{"formula": "zinc-blende GaAs", "case": "Ti_i center, spin-3/2 center with charge +1 and near-Td symmetry", "xc": "PBEsol on HSE06 geometries", "net spin magnetization summed over all As sites [electrons]": 0.70, "net spin magnetization summed over all Ga sites [electrons]": 0.47, "net spin magnetization summed over all Ti sites [electrons]": 1.83}